crystal & symmetry & system & method & remark & result \\
\hline
V9O17 & P-1 & +0.75% biaxial strain in the (001) plane & hybrid DFT (HSE06) & doubtful: the run may have ended in a false, metastable or unconverged electronic or spin state & electronic density of states near the Fermi level (within about 0.4 eV) 0.081 states/eV per atom; spin polarisation in the vicinity of the Fermi level 99.78 %; highest spin moment of any atom 1.418 μB \\
La$_2$AsN & P4/mmm & uniaxial [110] strain of +1.2% & HSEsol & doubtful: the gap is so narrow that the bands may be crossed or inverted & calculated band gap 0.09 eV \\
Bi$_2$ZnO$_6$ & C2 & - & SOGGA & doubtful: it includes the strain energy of another functional's geometry & E$_{form}$ -0.91 eV atom⁻¹ \\
Cd$_2$Mg$_2$CsAs$_3$ & Pmmm & - & DFT (LDA) & doubtful: it includes the strain energy of another functional's geometry & E$_{form}$ -0.50 eV atom⁻¹ \\